Computed values

formula, space group, case, theory, remark, isotropic hyperfine constant a(²⁹Si) [MHz], axial component b of the ²⁹Si hyperfine tensor (A∥ = a + 2b) [MHz]
diamond cubic Si, Fd-3m, "Zn on Si's site next to interstitial Cr, charge -1, spin 5/2, about C3v symmetry, nucleus: Si with 4 Si at 2.36 Å, 4.59 Å from the atom with the most spin, mean of 3 alike", r²SCAN on HSE06 geometries, the isotropic part lacks core polarization, -4.44, -0.13
4H-SiC, -, "titanium–carbon complex (Ti_Si–C_i), 4H polytype, charge +1, spin 1/2, on the quasi-cubic site of Si, about Cs symmetry, nucleus: Si with 4 C at 1.84 to 1.89 Å, 3.26 Å from the atom with the most spin, mean of 2 alike", HSE06 hybrid DFT, this charge is never the stable one; the isotropic part lacks core polarization, -8.40, -0.73